2H-AlN, substitutional Sr impurity at the Al site, charge 0, spin 1/2, about Cs symmetry, nucleus: Al with 4 N at 1.86 to 1.93 Å, 1.93 Å from the atom with the most spin by DD-PBE0 on HSE06 geometries (remark: the isotropic part lacks core polarization) → isotropic ²⁷Al hyperfine coupling a -19.3 MHz, axial ²⁷Al hyperfine coupling b (A∥ = a + 2b) 0.80 MHz
alpha-Al2O3 in R-3c, Si on Al's site next to Y on Al's site, charge 0, spin 1/2, about C3 symmetry, nucleus: Al with 6 O at 1.77 to 2.11 Å, 2.91 Å from the atom with the most spin, mean of 3 alike by HSE06 (remark: this charge is never the stable one; the isotropic part lacks core polarization) → isotropic ²⁷Al hyperfine coupling a -3.88 MHz, axial ²⁷Al hyperfine coupling b (A∥ = a + 2b) 0.56 MHz